DFT results

Pt₄ZnCuAl₂ (Cmmm) / N12 / D(E) averaged from about 0.2 eV below to about 0.2 eV above E_F 0.212 states/eV per atom
InGa₆P₇ (R3m), -1% equibiaxial strain in (0001) / DSH+SOC / theoretical energy gap 1.91 eV
WNi₂Ag (P4/mmm) / DFT (r2SCAN) / ρ_ph(300 K) in the ab plane 11.03 μΩ·cm / ρ_c (phonon-limited, 300 K) 11.78 μΩ·cm / electron-phonon coupling constant λ 0.285 / electronic mean free path at T = 300 K 8.943 nm
ZrTaMo2Ge2 (P4mm) / PET-OMat-S (machine-learned potential) / atomic volume 17.1 Å^3/atom